First-principles data

1. fluorite-type NbH2: r2SCAN with the coupling to phonons r2SCAN Sommerfeld coefficient 3.12 mJ/(mol K²)